[r²SCAN] Au3PdSc2 in P4mm: mean atomic volume = 18.0 Å³/atom
[GGA-PBEsol] RbBa2TlI6 in R3: mean atomic volume = 51.1 Å³/atom